Q: What does RPBE on rescaled r²SCAN geometries give for an O interstitial in zirconium disilicide (ZrSi2) (Cmcm, no. 63) (P_H2O = P_H2 = 1 bar, solid solution only, compounds not considered) (remark: not checked against measurements)?
A: The log10 of the equilibrium concentration of dissolved O in atoms per host atom at 100 °C is -20.0, the log10 of the equilibrium concentration of dissolved O in atoms per host atom at 400 °C is -12.1 and the log10 of the equilibrium concentration of dissolved O in atoms per host atom at 800 °C is -8.3.

Task: estimate the r²SCAN result for interstitial O in NbC (Fm-3m) (O takes a site of C and pushes that atom out, under 1 bar each of H2O and H2, if no compound forms) (remark: not checked against measurements; the defect's cell may have distorted, which slightly raises its energy).
Answer: log10 of the equilibrium concentration of dissolved O in atoms per host atom at 100 °C -49.6, log10 of the equilibrium concentration of dissolved O in atoms per host atom at 400 °C -27.7 and log10 of the equilibrium concentration of dissolved O in atoms per host atom at 800 °C -17.4

Q: What does PBEsol on rescaled r²SCAN geometries give for interstitial O in MoP (P-6m2) (under 1 bar of O2, if no compound forms) (remark: not checked against measurements)?
A: The log10 of the equilibrium concentration of dissolved O in atoms per host atom at 100 °C is -9.6, the log10 of the equilibrium concentration of dissolved O in atoms per host atom at 400 °C is -7.6 and the log10 of the equilibrium concentration of dissolved O in atoms per host atom at 800 °C is -6.6.

Q: What does r²SCAN+rVV10 on rescaled r²SCAN geometries give for an O interstitial in moly disilicide (MoSi2) (I4/mmm, no. 139) (at 1 bar O2, assuming no compound formation) (remark: not checked against measurements)?
A: The log10 of the equilibrium concentration of dissolved O in atoms per host atom at 100 °C is -19.7, the log10 of the equilibrium concentration of dissolved O in atoms per host atom at 400 °C is -13.1 and the log10 of the equilibrium concentration of dissolved O in atoms per host atom at 800 °C is -9.9.

Q: What does r²SCAN give for an O interstitial in zirconium boride (ZrB2) (P6/mmm, no. 191) (P_H2O = P_H2 = 1 bar, solid solution only, compounds not considered) (remark: not checked against measurements)?
A: The log10 of the equilibrium concentration of dissolved O in atoms per host atom at 100 °C is -51.0, the log10 of the equilibrium concentration of dissolved O in atoms per host atom at 400 °C is -29.2 and the log10 of the equilibrium concentration of dissolved O in atoms per host atom at 800 °C is -19.0.